Simulation summary

A Sn–vacancy defect pair (Sn_Si–V_O) in alpha-quartz silicon dioxide (total magnetization (μB): 0 for q = +2, 1 for q = +1) was studied in HISS (remark: it has rearranged away from the named sites; one charge is never the lowest (negative U); an unsure charge correction; one vibration describes it poorly; such values missed their lab check), where its SHR in charge state +2, from the geometry of charge state +1 equals 92, its effective harmonic phonon energy of the q = +2 potential energy curve in the +2/+1 configuration coordinate diagram equals 21 meV, its SHR in charge state +1, from the geometry of charge state +2 equals 130 and its effective harmonic phonon energy of the q = +1 potential energy curve in the +2/+1 configuration coordinate diagram equals 23 meV.

Within r²SCAN+rVV10, polar Pca2₁ ZrO2 containing Ca on 3.12% of cation sites together with compensating O-site vacancies on 1.56% of O sites ((001) thin film, in-plane biaxial strain -2%, one Zr31CaO63 quasirandom supercell, homogeneous ferroelectric switching along the Pbcm path in which O²⁻ penetrates the cation planes) is found to have a transition-state volume per cation of 32.86 Å³ and a theoretical Eg (at the transition state) of 3.54 eV.

Within LAK on r²SCAN geometries, a Ga atom (bonded to 4 O; 3.75 Å from the defect) at an O vacancy (charge 0; the missing O was bonded to 1 Ga and 2 Zn; nearest metals Zn at 1.6 Å, Ga at 1.6 Å, Zn at 2.2 Å, Zn at 2.6 Å and Ga at 3.3 Å) in amorphous multicomponent oxide with In, Ga and Zn cations in a mole ratio of 1:3:6 (remark: such values missed their lab check; a learned potential made the glass) is found to have a ⁷¹Ga quadrupolar coupling constant C_Q of -9.2 MHz.

Within RPBE//rev-vdW-DF2, the reaction CH3Cl* → CH3* + Cl* on W(110) (remark: not checked against measurements) is found to have an energy of reaction with all species adsorbed separately of -2.06 eV.